HSE06 run on Cu2AuAlSe4 (copper gold aluminum selenide) (No. 121) finished: calculated band gap = 0.00 eV
r2SCAN run on KGaSe2O6 (No. 62) finished: calculated band gap = 4.15 eV